At the r2SCAN+rVV10//rev-vdW-DF2 level, CF2O(ads) → CFO(ads) + F(ads) on the W(110) surface (remark: the same calculation in rev-vdW-DF2 missed its lab check; the saddle is mainly another motion than the bond's breaking) shows an activation energy from the adsorbed reactant of 0.26 eV and a transition-state energy relative to the gas-phase reactant of -1.36 eV.